DFT results

r²SCAN run on trigonal ordered CuIn0.5Ga0.5O2 in No. 164 (remark: doubtful) finished: direction-averaged hole mass mh (harmonic mean) = 3.073 m_0
r²SCAN run on orthorhombic ordered Sn0.125Si0.375Ge0.5 in No. 38, (001) biaxial strain, ε∥ = +2.4%, ε⊥ = 0 finished: strain-induced change in total energy = 13.34 meV atom⁻¹, mean in-plane stress (negative in compression) = 3.810 GPa
GGA-PBE run on α-Al finished: density of states N(E) averaged over approximately EF ± 0.2 eV = 0.388 states/eV per atom, mean Fermi velocity ⟨vF⟩ = 14.99 10⁵ m/s, Hill-averaged shear modulus GH = 32.37 GPa, Young's modulus E in the Hill approximation = 85.38 GPa, C11 = 115.2 GPa, C12 = 60.07 GPa; vs measured: shear modulus 25 GPa (approximate), Young's modulus 70 GPa (fcc), C11 108.2 GPa (single crystal, 293 K, isothermal), C12 62.2 GPa (fcc, single crystal, 298 K)
GGA-PBEsol run on rhombohedral BaLa2FeO6 in No. 148 finished: largest on-site spin moment = 1.761 μB
GGA-PBE run on rhombohedral CuCo2Ni in No. 166 finished: ħω_p,c = 5.577 eV, ρ × λ (directional average) = 6.444 10⁻¹⁶ Ω m², (ρλ)_ab = 5.523 10⁻¹⁶ Ω m², ρ × λ parallel to the c axis = 9.667 10⁻¹⁶ Ω m²
PET-OMat-S (machine-learned potential) run on tetragonal SrCu2S2 in No. 139, at the lattice parameters of BaCu2S2 finished: Hill-averaged shear modulus GH = 16.43 GPa, Young's modulus E in the Hill approximation = 44.53 GPa, C11 = 110.7 GPa, C12 = 13.20 GPa, C13 = 28.68 GPa, C33 = 97.98 GPa
PW91 run on trigonal HfSnS4 in No. 164 finished: computed Eg = 0.88 eV
r²SCAN run on trigonal PtHf4C4Sn in No. 156 finished: volume per atom = 17.4 Å³/atom